Relaxed structures from a DFT study of Zn on Si's site at the 30° Shockley partial in Si (Fd-3m)

They can include metastable forms and reference structures, such as a clean host or a free molecule. Learned potentials proposed many of the starting structures, and made any amorphous part.

The defect in the perfect supercell (Si575Zn), relaxed in r2SCAN:
576
Lattice="20.0042 -18.8602 0 20.0042 18.8602 0 0 0 15.3993" pbc="T T T"
Si 20.006 -16.502 0.001
Si 22.228 -15.719 0.001
Si 15.56 -13.357 0.001
Si 22.225 -13.362 0.001
Si 17.783 -12.572 0.001
Si 24.447 -12.579 0.001
Si 11.113 -10.218 0
Si 17.782 -10.215 0.001
Si 24.445 -10.222 0.003
Si 13.336 -9.431 0
Si 20.005 -9.43 0.001
Si 26.668 -9.439 0.001
Si 13.337 -7.073 0
Si 20.007 -7.073 0
Si 26.675 -7.081 0.008
Si 8.89 -6.289 -0.001
Si 15.559 -6.287 0
Si 22.231 -6.288 0
Si 8.891 -3.931 -0.001
Si 15.561 -3.929 0
Si 22.233 -3.931 0.001
Si 35.569 -3.918 0.001
Si 4.445 -3.147 -0.001
Si 11.114 -3.145 -0.001
Si 17.784 -3.143 0
Si 24.458 -3.149 0
Si 4.445 -0.79 0
Si 11.114 -0.787 -0.001
Si 17.783 -0.785 -0.001
Si 24.456 -0.791 0
Si 31.129 -0.793 0.006
Si 37.792 -0.781 0.002
Si 0.005 0.001 0.001
Si 6.668 -0.005 0
Si 13.336 0 -0.001
Si 20.006 0 -0.001
Si 26.68 -0.007 0
Si 33.348 0.002 0.002
Si 6.666 2.352 0
Si 20.004 2.358 -0.001
Si 26.675 2.351 0
Si 33.344 2.36 0.003
Si 8.889 3.138 0.001
Si 22.227 3.142 -0.001
Si 28.898 3.137 0
Si 35.567 3.146 0.001
Si 8.886 5.494 0
Si 22.225 5.5 -0.001
Si 28.896 5.496 -0.001
Si 11.107 6.284 0
Si 24.448 6.284 -0.001
Si 31.118 6.284 0
Si 24.447 8.642 -0.001
Si 26.67 9.427 -0.001
Si 26.671 11.785 -0.001
Si 22.225 14.929 -0.001
Si 17.786 15.722 0.002
Si 13.291 11.833 0.051
Si 18.894 -15.716 1.926
Si 18.892 -13.359 1.926
Si 25.559 -13.364 1.926
Si 14.448 -12.572 1.926
Si 21.114 -12.575 1.926
Si 14.447 -10.215 1.925
Si 21.113 -10.217 1.926
Si 27.78 -10.221 1.926
Si 10.001 -9.432 1.925
Si 16.67 -9.429 1.926
Si 23.336 -9.433 1.927
Si 10.002 -7.074 1.924
Si 16.671 -7.072 1.925
Si 23.336 -7.076 1.928
Si 30.002 -7.075 1.932
Si 12.225 -6.288 1.924
Si 18.895 -6.286 1.925
Si 25.558 -6.293 1.928
Si 5.556 -3.933 1.924
Si 12.226 -3.93 1.924
Si 18.896 -3.929 1.925
Si 25.572 -3.935 1.924
Si 32.232 -3.926 1.937
Si 27.801 -3.157 1.915
Si 7.779 -3.147 1.924
Si 14.449 -3.143 1.924
Si 21.12 -3.144 1.925
Si 34.454 -3.14 1.927
Si 1.114 -0.786 1.926
Si 7.78 -0.79 1.925
Si 14.449 -0.785 1.924
Si 21.119 -0.787 1.924
Si 27.792 -0.797 1.923
Si 34.456 -0.783 1.928
Si 3.336 -0.002 1.926
Si 10.002 -0.004 1.925
Si 16.671 0.002 1.923
Si 23.343 -0.003 1.924
Si 30.012 -0.003 1.927
Si 36.678 0.003 1.926
Si 3.334 2.355 1.926
Si 10.001 2.354 1.925
Si 16.669 2.361 1.921
Si 23.34 2.355 1.924
Si 30.009 2.356 1.926
Si 36.676 2.36 1.927
Si 5.556 3.14 1.925
Si 12.223 3.141 1.924
Si 18.892 3.145 1.923
Si 25.563 3.139 1.925
Si 32.231 3.144 1.927
Si 12.221 5.499 1.924
Si 18.889 5.504 1.921
Si 25.561 5.497 1.924
Si 32.229 5.502 1.926
Si 7.776 6.282 1.925
Si 14.439 6.294 1.919
Si 21.112 6.287 1.923
Si 27.783 6.283 1.924
Si 21.11 8.645 1.921
Si 27.782 8.641 1.924
Si 14.43 8.656 1.914
Si 9.997 9.427 1.926
Si 16.654 9.44 1.916
Si 23.334 9.428 1.923
Si 16.661 11.799 1.919
Si 23.335 11.786 1.922
Si 18.888 12.577 1.922
Si 25.558 12.57 1.923
Si 18.896 14.934 1.926
Si 21.119 15.717 1.925
Si 32.226 -6.287 1.968
Si 11.113 -10.216 3.85
Si 13.336 -7.072 3.85
Si 8.89 -6.29 3.849
Si 15.559 -6.286 3.85
Si 8.892 -3.932 3.849
Si 15.561 -3.929 3.849
Si 22.233 -3.931 3.85
Si 4.447 -3.146 3.85
Si 11.114 -3.146 3.849
Si 17.785 -3.143 3.85
Si 24.458 -3.148 3.849
Si 4.447 -0.789 3.85
Si 11.115 -0.788 3.849
Si 17.784 -0.785 3.848
Si 6.669 -0.003 3.85
Si 13.337 -0.002 3.849
Si 20.007 0 3.849
Si 26.678 -0.008 3.849
Si 6.668 2.354 3.85
Si 13.336 2.357 3.849
Si 20.004 2.358 3.848
Si 26.675 2.351 3.85
Si 8.89 3.14 3.85
Si 15.557 3.145 3.846
Si 22.228 3.141 3.849
Si 8.889 5.497 3.85
Si 15.555 5.504 3.845
Si 22.225 5.499 3.848
Si 11.11 6.284 3.849
Si 17.776 6.291 3.845
Si 24.449 6.283 3.849
Si 11.107 8.642 3.85
Si 17.772 8.649 3.843
Si 24.447 8.641 3.848
Si 13.328 9.432 3.847
Si 19.997 9.431 3.846
Si 26.67 9.426 3.849
Si 20.002 11.788 3.847
Si 26.672 11.784 3.848
Si 15.555 12.578 3.848
Si 22.226 12.572 3.848
Si 22.228 14.93 3.85
Si 17.783 15.719 3.85
Si 20.005 -16.503 3.85
Si 22.227 -15.718 3.85
Si 15.559 -13.358 3.851
Si 22.226 -13.361 3.85
Si 17.781 -12.573 3.851
Si 24.448 -12.576 3.85
Si 17.781 -10.215 3.851
Si 24.447 -10.219 3.851
Si 13.336 -9.43 3.85
Si 20.003 -9.43 3.851
Si 26.669 -9.434 3.851
Si 20.003 -7.073 3.851
Si 26.669 -7.076 3.853
Si 22.226 -6.288 3.852
Si 28.891 -6.292 3.854
Si 28.899 -3.934 3.852
Si 35.565 -3.925 3.852
Si 31.119 -3.14 3.856
Si 24.454 -0.79 3.85
Si 31.12 -0.784 3.854
Si 37.788 -0.784 3.851
Si 0.002 0 3.85
Si 33.343 0.002 3.852
Si 33.342 2.359 3.852
Si 28.896 3.141 3.851
Si 35.564 3.145 3.851
Si 28.895 5.499 3.85
Si 31.117 6.286 3.851
Si 13.334 11.789 3.874
Si 18.894 -15.717 5.775
Si 18.892 -13.359 5.775
Si 25.56 -13.362 5.775
Si 14.447 -12.572 5.775
Si 21.115 -12.574 5.775
Si 14.447 -10.215 5.775
Si 21.114 -10.217 5.775
Si 27.781 -10.219 5.775
Si 10.001 -9.432 5.775
Si 16.669 -9.429 5.775
Si 23.337 -9.432 5.776
Si 10.001 -7.074 5.774
Si 16.67 -7.072 5.775
Si 23.337 -7.075 5.777
Si 30.002 -7.075 5.778
Si 12.224 -6.288 5.775
Si 18.893 -6.286 5.776
Si 25.559 -6.29 5.777
Si 32.223 -6.284 5.773
Si 5.558 -3.933 5.774
Si 12.226 -3.931 5.774
Si 18.897 -3.928 5.775
Si 25.565 -3.933 5.778
Si 32.23 -3.927 5.779
Si 7.78 -3.147 5.774
Si 14.449 -3.144 5.774
Si 21.122 -3.144 5.776
Si 27.789 -3.149 5.778
Si 34.453 -3.141 5.776
Si 1.113 -0.786 5.775
Si 7.781 -0.789 5.774
Si 14.449 -0.786 5.774
Si 21.119 -0.787 5.775
Si 27.788 -0.791 5.778
Si 34.454 -0.784 5.776
Si 3.336 -0.002 5.774
Si 10.003 -0.003 5.774
Si 16.672 0 5.773
Si 23.343 -0.004 5.776
Si 30.008 0 5.778
Si 36.676 0.001 5.775
Si 3.334 2.356 5.775
Si 10.002 2.354 5.774
Si 16.67 2.359 5.772
Si 23.34 2.354 5.775
Si 30.008 2.357 5.777
Si 36.675 2.358 5.775
Si 5.557 3.141 5.774
Si 12.224 3.141 5.774
Si 18.892 3.145 5.773
Si 25.564 3.137 5.776
Si 32.23 3.144 5.776
Si 12.222 5.498 5.774
Si 18.89 5.504 5.772
Si 25.561 5.496 5.775
Si 32.229 5.501 5.775
Si 7.778 6.283 5.774
Si 14.444 6.285 5.771
Si 21.113 6.286 5.773
Si 27.783 6.283 5.776
Si 14.443 8.641 5.771
Si 21.11 8.644 5.772
Si 27.782 8.641 5.775
Si 9.998 9.427 5.775
Si 16.663 9.433 5.771
Si 23.335 9.428 5.773
Si 16.672 11.791 5.772
Si 23.339 11.785 5.772
Si 18.894 12.575 5.772
Si 25.561 12.57 5.773
Si 18.894 14.932 5.774
Si 21.117 15.716 5.774
Si 20.005 -16.503 7.7
Si 22.227 -15.718 7.699
Si 15.559 -13.358 7.7
Si 22.226 -13.361 7.7
Si 17.781 -12.573 7.7
Si 24.448 -12.576 7.7
Si 11.113 -10.217 7.7
Si 17.781 -10.215 7.7
Si 24.448 -10.219 7.7
Si 13.335 -9.43 7.7
Si 20.003 -9.43 7.7
Si 26.67 -9.434 7.7
Si 13.336 -7.072 7.7
Si 20.004 -7.073 7.701
Si 26.671 -7.076 7.702
Si 8.89 -6.29 7.7
Si 15.559 -6.286 7.701
Si 22.227 -6.288 7.702
Si 28.894 -6.293 7.704
Si 8.891 -3.932 7.699
Si 15.561 -3.928 7.7
Si 22.233 -3.931 7.703
Si 28.901 -3.935 7.705
Si 35.565 -3.927 7.699
Si 4.447 -3.146 7.699
Si 11.114 -3.146 7.699
Si 17.784 -3.142 7.7
Si 24.458 -3.148 7.706
Si 31.121 -3.143 7.704
Si 4.447 -0.788 7.699
Si 11.115 -0.788 7.699
Si 17.783 -0.784 7.7
Si 24.455 -0.79 7.703
Si 31.121 -0.786 7.702
Si 37.788 -0.785 7.699
Si 0.002 0 7.699
Si 6.669 -0.003 7.699
Si 13.337 -0.002 7.699
Si 20.007 0 7.7
Si 26.679 -0.008 7.706
Si 33.343 0.001 7.701
Si 6.668 2.354 7.699
Si 13.336 2.356 7.699
Si 20.004 2.358 7.699
Si 26.675 2.351 7.703
Si 33.342 2.358 7.7
Si 8.89 3.14 7.699
Si 15.558 3.142 7.698
Si 22.227 3.142 7.7
Si 28.897 3.139 7.703
Si 35.564 3.145 7.7
Si 8.889 5.497 7.699
Si 15.557 5.499 7.697
Si 22.225 5.5 7.699
Si 28.895 5.498 7.702
Si 11.111 6.284 7.698
Si 17.777 6.29 7.697
Si 24.448 6.283 7.7
Si 31.117 6.286 7.7
Si 11.109 8.641 7.698
Si 17.774 8.648 7.7
Si 24.446 8.641 7.699
Si 13.331 9.429 7.693
Si 19.999 9.431 7.697
Si 26.67 9.427 7.7
Si 13.336 11.787 7.671
Si 20.007 11.788 7.696
Si 26.671 11.784 7.7
Si 15.557 12.576 7.694
Si 22.228 12.572 7.697
Si 22.229 14.929 7.698
Si 17.783 15.718 7.699
Si 18.894 -15.716 9.624
Si 18.892 -13.359 9.624
Si 25.559 -13.364 9.624
Si 14.448 -12.572 9.625
Si 21.115 -12.575 9.624
Si 14.447 -10.215 9.625
Si 21.113 -10.217 9.624
Si 27.781 -10.222 9.624
Si 10.001 -9.432 9.625
Si 16.67 -9.429 9.625
Si 23.336 -9.433 9.624
Si 10.002 -7.074 9.625
Si 16.671 -7.072 9.625
Si 23.339 -7.076 9.626
Si 30.011 -7.077 9.626
Si 12.224 -6.288 9.625
Si 18.894 -6.286 9.626
Si 25.563 -6.294 9.628
Si 32.238 -6.297 9.58
Si 5.556 -3.932 9.624
Si 12.226 -3.93 9.624
Si 18.896 -3.928 9.625
Si 25.574 -3.936 9.632
Si 32.235 -3.936 9.624
Si 27.803 -3.159 9.641
Si 7.779 -3.147 9.624
Si 14.449 -3.144 9.625
Si 21.12 -3.144 9.626
Si 34.455 -3.142 9.624
Si 1.114 -0.786 9.623
Si 7.78 -0.79 9.624
Si 14.448 -0.785 9.624
Si 21.119 -0.786 9.625
Si 27.793 -0.798 9.632
Si 34.456 -0.785 9.623
Si 3.336 -0.002 9.623
Si 10.003 -0.004 9.623
Si 16.671 0.002 9.625
Si 23.342 -0.003 9.627
Si 30.014 -0.009 9.631
Si 36.678 0.002 9.624
Si 3.335 2.355 9.624
Si 10.001 2.354 9.623
Si 16.669 2.36 9.625
Si 23.339 2.355 9.626
Si 30.011 2.352 9.629
Si 36.677 2.359 9.624
Si 5.556 3.14 9.624
Si 12.223 3.141 9.623
Si 18.892 3.145 9.624
Si 25.563 3.139 9.627
Si 32.231 3.143 9.625
Si 12.221 5.499 9.623
Si 18.888 5.503 9.624
Si 25.56 5.497 9.625
Si 32.23 5.501 9.625
Si 7.777 6.282 9.624
Si 14.443 6.287 9.62
Si 21.112 6.287 9.624
Si 27.783 6.283 9.626
Si 14.435 8.645 9.623
Si 21.11 8.645 9.624
Si 27.782 8.641 9.625
Si 9.998 9.426 9.623
Si 16.657 9.438 9.623
Si 23.334 9.428 9.624
Si 16.669 11.797 9.621
Si 23.335 11.786 9.625
Si 18.893 12.575 9.618
Si 25.558 12.57 9.624
Si 18.896 14.932 9.623
Si 21.118 15.716 9.623
Si 20.006 -16.502 11.549
Si 22.227 -15.719 11.549
Si 15.56 -13.357 11.549
Si 22.225 -13.362 11.549
Si 17.783 -12.572 11.55
Si 24.447 -12.579 11.549
Si 11.113 -10.218 11.55
Si 17.782 -10.215 11.55
Si 24.445 -10.222 11.548
Si 26.668 -9.44 11.549
Si 13.336 -7.073 11.55
Si 26.682 -7.082 11.55
Si 8.889 -6.289 11.549
Si 8.891 -3.931 11.549
Si 15.561 -3.929 11.549
Si 35.567 -3.924 11.549
Si 4.445 -3.147 11.549
Si 11.114 -3.145 11.549
Si 4.445 -0.79 11.549
Si 11.114 -0.787 11.549
Si 17.783 -0.785 11.55
Si 37.791 -0.782 11.548
Si 0.004 0.001 11.548
Si 6.668 -0.005 11.548
Si 13.336 0 11.549
Si 20.006 0 11.55
Si 6.666 2.352 11.549
Si 13.335 2.359 11.549
Si 20.004 2.358 11.549
Si 33.344 2.36 11.549
Si 8.889 3.138 11.547
Si 15.556 3.15 11.55
Si 22.227 3.142 11.55
Si 35.567 3.146 11.549
Si 8.886 5.494 11.548
Si 22.224 5.5 11.549
Si 11.108 6.286 11.546
Si 17.775 6.293 11.548
Si 24.448 6.284 11.549
Si 24.446 8.642 11.549
Si 17.77 8.651 11.549
Si 19.995 9.432 11.548
Si 26.67 9.427 11.549
Si 13.317 9.462 11.536
Si 13.302 11.82 11.503
Si 26.671 11.785 11.549
Si 15.528 12.577 11.533
Si 22.22 12.572 11.549
Si 22.225 14.929 11.549
Si 17.784 15.72 11.546
Si 13.336 -9.431 11.55
Si 20.005 -9.43 11.55
Si 20.007 -7.073 11.551
Si 15.559 -6.287 11.55
Si 22.231 -6.288 11.552
Si 28.917 -6.317 11.572
Si 28.925 -3.956 11.567
Si 22.233 -3.931 11.551
Si 31.153 -3.173 11.574
Si 17.784 -3.143 11.55
Si 24.458 -3.149 11.554
Si 24.456 -0.791 11.551
Si 31.133 -0.803 11.555
Si 26.68 -0.008 11.554
Si 33.349 0.001 11.55
Si 26.675 2.351 11.551
Si 28.898 3.137 11.552
Si 15.551 5.51 11.55
Si 28.896 5.496 11.551
Si 31.118 6.284 11.55
Si 11.105 8.644 11.551
Si 19.994 11.79 11.55
Si 18.903 -15.706 13.475
Si 18.898 -13.352 13.475
Si 25.546 -13.38 13.475
Si 14.448 -12.574 13.475
Si 21.119 -12.57 13.475
Si 27.753 -10.259 13.475
Si 14.447 -10.216 13.475
Si 21.118 -10.214 13.475
Si 10.001 -9.432 13.475
Si 16.67 -9.43 13.475
Si 23.341 -9.431 13.475
Si 10.002 -7.074 13.474
Si 16.671 -7.072 13.475
Si 23.346 -7.074 13.475
Si 30.016 -7.147 13.489
Si 12.225 -6.288 13.475
Si 18.894 -6.287 13.475
Si 25.574 -6.294 13.476
Zn 32.214 -6.293 13.452
Si 5.556 -3.932 13.474
Si 12.226 -3.93 13.474
Si 18.896 -3.929 13.475
Si 25.574 -3.936 13.476
Si 32.316 -3.916 13.493
Si 27.8 -3.157 13.478
Si 7.779 -3.146 13.474
Si 14.449 -3.144 13.474
Si 21.12 -3.145 13.475
Si 34.485 -3.092 13.474
Si 1.109 -0.79 13.474
Si 7.78 -0.788 13.474
Si 14.448 -0.785 13.474
Si 21.119 -0.787 13.475
Si 27.793 -0.798 13.476
Si 34.483 -0.747 13.476
Si 3.331 -0.008 13.474
Si 10.002 -0.002 13.474
Si 16.671 0.002 13.474
Si 23.343 -0.003 13.475
Si 30.017 -0.015 13.477
Si 36.698 0.025 13.475
Si 3.328 2.348 13.474
Si 30.012 2.348 13.476
Si 10.001 2.356 13.474
Si 16.668 2.361 13.473
Si 23.34 2.355 13.475
Si 36.688 2.375 13.475
Si 5.548 3.128 13.474
Si 12.223 3.146 13.473
Si 18.891 3.146 13.473
Si 25.563 3.139 13.475
Si 32.232 3.14 13.475
Si 12.22 5.505 13.473
Si 18.888 5.504 13.473
Si 25.56 5.497 13.474
Si 32.23 5.499 13.475
Si 7.759 6.256 13.474
Si 14.436 6.309 13.471
Si 21.111 6.288 13.473
Si 27.783 6.283 13.475
Si 21.109 8.645 13.473
Si 27.782 8.641 13.474
Si 14.423 8.675 13.467
Si 9.954 9.388 13.472
Si 16.652 9.442 13.471
Si 23.333 9.429 13.473
Si 16.636 11.799 13.468
Si 23.334 11.786 13.473
Si 18.869 12.574 13.472
Si 25.558 12.571 13.474
Si 18.888 14.931 13.473
Si 21.112 15.713 13.473
Si 28.907 -6.316 15.387
Si 28.923 -3.953 15.392
Si 31.148 -3.159 15.389
Si 13.335 2.359 15.397
Si 15.556 3.15 15.396
Si 15.551 5.51 15.393
Si 17.775 6.293 15.396
Si 11.1 8.642 15.396
Si 17.77 8.651 15.393
Si 19.995 9.432 15.397
Si 13.308 9.471 15.39
Si 19.993 11.79 15.394
Si 15.521 12.584 15.397
Si 22.219 12.572 15.397
